DFT (r2SCAN) gives CuHf2S4 in Fd-3m an electrons per atom (filled shells, Cu 3d) of 9.7, a band centre from the Fermi level (filled shells, Cu 3d) of -2.87 eV, an electrons per atom (filled shells, Hf 5d) of 2.8, an electrons per atom (filled shells, S 3p) of 4.7 and a band centre from the Fermi level (filled shells, S 3p) of -4.83 eV.
DFT (r2SCAN) predicts that SrScO(AsO4) in C2/c has a mean Bader charge (Sr) of 1.66 e, a mean Bader charge (Sc) of 2.13 e, a mean Bader charge (As) of 2.82 e and a mean Bader charge (O) of -1.32 e.
r²SCAN+rVV10 predicts that Ba2PtBi2 in C2/m has an elastic constant (C44) of 22.7 GPa, an elastic constant (C55) of 12.9 GPa, an elastic constant (C66) of 18.3 GPa, an elastic constant (C15) of -2.3 GPa, an elastic constant (C25) of 0.8 GPa and an elastic constant (C35) of 2.4 GPa.
r²SCAN+rVV10 gives K3Y2ScSe6 in C2/m a field gradient Vzz (Y) of 1.35 ×10²¹ V/m², a field gradient's asymmetry (Y) of 0.02, a field gradient Vzz (Sc) of 0.065 ×10²¹ V/m², a field gradient's asymmetry (Sc) of 0.49, a quadrupole coupling size (Sc) of 0.344 MHz and a highest NQR line (Sc) of 0.072 MHz.
DFT (r2SCAN) gives ordered Hf0.5Ti0.5Rh in P4/mmm a mean interband ε2 from 800 to 2500 nm of 34.
DFT (r2SCAN) gives ordered SrAu2Ge1.5Si0.5 in P-4m2 a plasma frequency of 4.98 eV, a rms Fermi velocity of 7.34 ×10⁵ m/s, a resistivity times mean free path of 15.3 ×10⁻¹⁶ Ω m², a lowest plasma frequency of 4.05 eV, a highest plasma frequency of 5.38 eV and a resistivity times mean free path along best axis of 13.1 ×10⁻¹⁶ Ω m².
DFT (r2SCAN) gives PtGeSe in P21/c an interband onset of 0.67 eV, a sunlight absorbed by an opaque piece of 53 %, a daylight through a 10 nm film of 18 %, a width of hyperbolic range of 0.00 eV and a mean interband ε2 from 800 to 2500 nm of 4.8.
r²SCAN+U+rVV10 gives MnO2 in R-3m a quadrupole coupling size (O) of 2.17 MHz and a highest NQR line (O) of 0.650 MHz.